Crystal; Method; Remark; Segregation energy from its most stable site in bulk Cu (negative if bound) [eV]
diffusion of hafnium along the Σ3 (111)[1-10] symmetrical tilt grain boundary in face-centered cubic copper; DFT (PBEsol); the same calculation in r2SCAN missed its lab check; 0.05